DFT results

Pt$_3$Si$_2$ in Cmcm, (110)-oriented surface by DFT-r2SCAN -> work function φ 4.98 eV
Ba$_3$ZnIn in Pmc2$_1$, (120)-oriented surface by DFT-r2SCAN -> work function φ 2.65 eV
GdTaB$_4$ in P6/mmm, (10-13)-oriented surface by DFT-r2SCAN -> work function φ 3.17 eV
AgSn$_2$Se$_3$ in P-3m1, (11-20)-oriented surface by r2SCAN+rVV10 -> work function φ 4.64 eV
B2 ScAl in Pm-3m, (310)-oriented surface by r2SCAN+rVV10 -> work function φ 3.67 eV
SrRh$_2$Ge$_2$ in I4/mmm, (116)-oriented surface by DFT-r2SCAN -> work function φ 3.52 eV
RbIrSi in P4/nmm, (001)-oriented surface by r2SCAN+rVV10 -> work function φ 1.92 eV
YThAs2 in I41/amd, (001) surface by r2SCAN+rVV10 -> work function φ 3.16 eV
ZnNb$_3$S$_6$ in P6$_3$22, (0001)-oriented surface by DFT-r2SCAN -> work function φ 4.62 eV
Hf$_2$Zr$_3$N$_4$ in P-3m1, (10-12)-oriented surface by DFT-r2SCAN -> work function φ 2.84 eV
La3BiO2 in I4/mmm, (103) surface by DFT-r2SCAN -> work function φ 2.60 eV
Ti6AuIn in Pm-3, (211) surface by DFT-PBEsol -> work function φ 3.92 eV